DFT results

W2Mo2SeTe7 (Pm) was studied in LDA (remark: doubtful), where its m_h* (harmonic average over directions) equals 1.492 m_0.

LaLuAl2O6 (Pm) was studied in mBJ (remark: doubtful), where its m_h* (harmonic average over directions) equals 2.012 m_0.

RbAu3Se2 (P-3m1) was studied in PBE, where its m_h* (harmonic average over directions) equals 0.370 m_0.

ordered LiIn0.5Ga0.5O2 (P2/m) was studied in PW91 (remark: doubtful), where its m_h* (harmonic average over directions) equals 1.265 m_0.

Within r2SCAN, Ge3SnO8 (P2/m) is found to have a m_h* (harmonic average over directions) of 1.354 m_0.

Within r²SCAN+D4, Li3SI (R3) is found to have a m_h* (harmonic average over directions) of 0.771 m_0, a Voigt–Reuss–Hill shear modulus of 17.20 GPa, a Young's modulus E in the Hill approximation of 42.71 GPa, an elastic modulus C11 of 49.68 GPa and an elastic modulus C12 of 12.74 GPa.

Within rev-vdW-DF2, MoSeTe (P63mc) is found to have a m_h* (harmonic average over directions) of 1.158 m_0, a Voigt–Reuss–Hill shear modulus of 33.80 GPa, a Young's modulus E in the Hill approximation of 81.45 GPa, an elastic modulus C11 of 149.9 GPa and an elastic modulus C12 of 35.37 GPa.

Within SCAN, GaAlAsSb (P3m1) (-1% biaxial strain in the (0001) plane) is found to have a m_h* (harmonic average over directions) of 0.157 m_0.

ZrGeO4 (P21212) was studied in PBE, where its m_h* (harmonic average over directions) equals 1.734 m_0.

ordered SrZr0.5Ti0.5O3 (P4/mmm) was studied in r2SCAN, where its m_h* (harmonic average over directions) equals 1.399 m_0.

RbPbI2Br (P4/mmm) (at 1 GPa) was studied in PBE, where its m_h* (harmonic average over directions) equals 0.131 m_0.

Within RPBE, Ge5Si7 (Cm) is found to have a m_h* (harmonic average over directions) of 0.177 m_0.

Within PBE+D3, ordered Cd0.5Zn0.5S0.75Se0.25 (P3m1) (+3.6% uniaxial strain along [1-100], other dimensions held) is found to have a m_h* (harmonic average over directions) of 0.366 m_0.

Within PBEsol, Ga2S2Te (I41md) (+3.6% biaxial strain in the (001) plane) (remark: doubtful) is found to have a m_h* (harmonic average over directions) of 2.085 m_0.

Within PBE+D3(BJ), CuAu-ordered GaAs0.5P0.5 (P-4m2) (-4.5% biaxial strain in the (001) plane) is found to have a m_h* (harmonic average over directions) of 0.149 m_0, an energy relative to the unstrained structure of 39.09 meV atom⁻¹ and a mean in-plane normal stress in the tension-positive convention of -6.659 GPa.

Within LDA, GaAl2P3 (P3m1) (-1.6% biaxial strain in the (0001) plane) is found to have a m_h* (harmonic average over directions) of 0.291 m_0, an energy relative to the unstrained structure of 6.456 meV atom⁻¹ and a mean in-plane normal stress in the tension-positive convention of -3.314 GPa.

Within AM05, CsLi2CuO2 (I4/mmm) (remark: doubtful) is found to have a m_h* (harmonic average over directions) of 2.671 m_0.

ordered Mg0.4Zn0.6O (Cm) (-1.5% biaxial strain in the (001) plane, other dimensions held) was studied in PBE (remark: doubtful), where its m_h* (harmonic average over directions) equals 0.745 m_0.

WO3 (Cmcm) (-1% uniaxial strain along [100]) was studied in r2SCAN (remark: doubtful), where its m_h* (harmonic average over directions) equals 1.575 m_0.

ordered Ga0.25Sc0.75N (P-43m) was studied in PBEsol, where its m_h* (harmonic average over directions) equals 2.336 m_0.

Within rVV10+U, CuBiBr4 (Cmmm) (remark: doubtful) is found to have a m_h* (harmonic average over directions) of 1.177 m_0.

Hf3TiS8 (P2/m) was studied in LDA (remark: doubtful: the gap is so narrow that the bands may be inverted), where its m_h* (harmonic average over directions) equals 0.540 m_0.

ordered Sc0.25In0.5Ga0.25N (P3m1) (+2.4% biaxial strain in the (0001) plane) was studied in GLLB-SC, where its m_h* (harmonic average over directions) equals 0.443 m_0.

Within PBEsol, ordered InGa0.5Al0.5O3 (R3) is found to have a m_h* (harmonic average over directions) of 1.911 m_0, a Voigt–Reuss–Hill shear modulus of 82.88 GPa, a Young's modulus E in the Hill approximation of 217.6 GPa, an elastic modulus C11 of 338.0 GPa and an elastic modulus C12 of 157.1 GPa.

Lu2Si2O7 (Fd-3m) (-1% uniaxial strain along [110]) was studied in PBEsol (remark: doubtful), where its m_h* (harmonic average over directions) equals 1.321 m_0.

Within PBEsol, Sc2In3B3N8 (Pm) is found to have a m_h* (harmonic average over directions) of 0.586 m_0.

Nb2O5 (Pmm2) (+1% biaxial strain in the (010) plane, other dimensions held) was studied in PBEsol, where its m_h* (harmonic average over directions) equals 1.901 m_0 and its mean in-plane normal stress in the tension-positive convention equals 5.229 GPa.

Ba3BAsO3 (P63/mmc) was studied in PBE (remark: doubtful), where its m_h* (harmonic average over directions) equals 0.726 m_0.

ordered In0.625Al0.375N (P3m1) was studied in r²SCAN+rVV10, where its m_h* (harmonic average over directions) equals 0.433 m_0.

TiSiC2 (Cm) (+1.6% biaxial strain in the (001) plane) was studied in r2SCAN, where its m_h* (harmonic average over directions) equals 0.947 m_0.

ordered Na0.75Li0.25I (P-43m) was studied in r2SCAN, where its m_h* (harmonic average over directions) equals 1.374 m_0.

ordered Na0.5Li0.5TaO3 (R3) was studied in AM05 (remark: doubtful), where its m_h* (harmonic average over directions) equals 2.192 m_0.